Calculated properties

With r2SCAN+rVV10, we obtain for monoclinic C8H24Br3N4O4Pd (C2) a shortest H–O distance of 0.97 angstrom, a shortest N–H distance of 1.03 angstrom, a shortest H–C distance of 1.09 angstrom, a shortest N–Pd distance of 2.06 angstrom, a shortest H–Br distance of 2.24 angstrom and a shortest Pd–Br distance of 2.58 angstrom. With r2SCAN+U, we obtain for rhombohedral CdMoF6 (R-3) a shortest Mo–F distance of 1.97 angstrom and a shortest Cd–F distance of 2.23 angstrom. With r2SCAN+U+rVV10, we obtain for trigonal CsBiVCl6 (P312) a shortest V–Cl distance of 2.51 angstrom, a shortest Bi–Cl distance of 2.72 angstrom and a shortest Cs–Cl distance of 3.43 angstrom. Calculations on tetragonal MnFeSn4 (I422) with r²SCAN yield a shortest Mn–Fe distance of 2.70 angstrom and a shortest Fe–Sn distance of 2.84 angstrom. With r²SCAN, we obtain for tetragonal Hf2Ru5SiB2 (P4/mbm) a shortest Ru–B distance of 2.20 angstrom, a shortest Ru–Si distance of 2.55 angstrom and a shortest Hf–B distance of 2.62 angstrom. With r²SCAN, we obtain for orthorhombic ScVNi2Sn2 (Pmn21) a shortest V–Ni distance of 2.34 angstrom, a shortest Ni–Sn distance of 2.48 angstrom and a shortest Sc–Ni distance of 2.61 angstrom. With r²SCAN, we obtain for monoclinic Pd2PtTe4 (C2/m) a shortest Pd–Te distance of 2.70 angstrom and a shortest Pt–Te distance of 2.73 angstrom. Calculations on orthorhombic HfZrAs (Pnma) with r²SCAN yield a shortest Hf–As distance of 2.69 angstrom and a shortest Zr–As distance of 2.80 angstrom. Calculations on triclinic divanadium pentoxide (P1) with r2SCAN+rVV10 yield a shortest V–O distance of 1.60 angstrom. Calculations on tetragonal HfTi2Pt4Sb4 (I-42m) with r²SCAN yield a shortest Pt–Sb distance of 2.64 angstrom, a shortest Ti–Pt distance of 2.64 angstrom and a shortest Hf–Pt distance of 2.66 angstrom. Calculations on monoclinic Tl4NpSe4 (C2/m) with r2SCAN+rVV10 yield a shortest Np–Se distance of 2.79 angstrom and a shortest Tl–Se distance of 2.99 angstrom. Calculations on monoclinic Ba2PH (P21/c) with r2SCAN+rVV10 yield a shortest Ba–H distance of 2.66 angstrom and a shortest Ba–P distance of 3.23 angstrom. Calculations on monoclinic YAu2Al3 (C2/m) with r²SCAN yield a shortest Au–Al distance of 2.48 angstrom and a shortest Y–Au distance of 3.15 angstrom. Calculations on orthorhombic NbMoB2 (Pmc21) with r²SCAN yield a B–B nearest-neighbor distance of 1.86 angstrom, a shortest Mo–B distance of 2.34 angstrom and a shortest Nb–B distance of 2.37 angstrom. With r²SCAN, we obtain for rhombohedral Na2Nb2MoS6 (R32) a shortest Mo–S distance of 2.45 angstrom, a shortest Nb–S distance of 2.47 angstrom and a shortest Na–S distance of 2.84 angstrom. With r²SCAN, we obtain for rhombohedral ScAu6Zn8 (R-3) a shortest Au–Zn distance of 2.54 angstrom and a shortest Sc–Au distance of 2.76 angstrom. Calculations on rhombohedral Na3Y3ThTe8 (R-3m) with r2SCAN+rVV10 yield a shortest Y–Te distance of 3.08 angstrom, a shortest Th–Te distance of 3.14 angstrom and a shortest Na–Te distance of 3.21 angstrom. With r²SCAN, we obtain for trigonal CsNaNbF6 (P-31c) a shortest Nb–F distance of 1.99 angstrom, a shortest Na–F distance of 2.29 angstrom and a shortest Cs–F distance of 3.01 angstrom. Calculations on rhombohedral Ba3LaZnWReO12 (R3m) with r²SCAN yield a shortest Re–O distance of 1.82 angstrom, a shortest W–O distance of 1.85 angstrom, a shortest Zn–O distance of 2.09 angstrom, a shortest La–O distance of 2.55 angstrom and a shortest Ba–O distance of 2.73 angstrom. Calculations on hexagonal SrSb (P63/mmc) with r2SCAN+rVV10 yield a Sb–Sb nearest-neighbor distance of 3.26 angstrom and a shortest Sr–Sb distance of 3.37 angstrom. Calculations on hexagonal Cs6WAs4 (P63mc) with r2SCAN+rVV10 yield a shortest W–As distance of 2.39 angstrom and a shortest Cs–As distance of 3.55 angstrom. With r²SCAN, we obtain for tetragonal ZrRhCuSi2 (I-4m2) a Si–Si nearest-neighbor distance of 2.31 angstrom, a shortest Cu–Si distance of 2.37 angstrom, a shortest Rh–Si distance of 2.37 angstrom and a shortest Zr–Si distance of 2.91 angstrom. Calculations on monoclinic Ba3Hg2P4 (C2/m) with r2SCAN+rVV10 yield a P–P nearest-neighbor distance of 2.22 angstrom, a shortest Hg–P distance of 2.64 angstrom and a shortest Ba–P distance of 3.22 angstrom. Calculations on tetragonal tetracarbonyldichloroosmium(II) (P42/mnm) with r2SCAN+rVV10 yield a shortest C–O distance of 1.13 angstrom, a shortest Os–C distance of 1.97 angstrom and a shortest Os–Cl distance of 2.42 angstrom.